First-principles data

Formula, Space group, Case, Theory, Remark, "Vertical transition energy for radiative electron capture, initial charge state +3 [eV]", Vertical electron photoionization energy of the defect in charge state +2 [eV]
monoclinic HfO2, P21/c, "S on O's site next to interstitial H, on the O site with 3 Hf neighbours at a mean 2.08 Å, net spin 0 μB at charge +3 and 1 μB at charge +2", DD-r2SCAN, it has rearranged away from the named sites; a lower electronic state was found; one charge is never the lowest (negative U); such values missed their lab check, 1.51, 6.42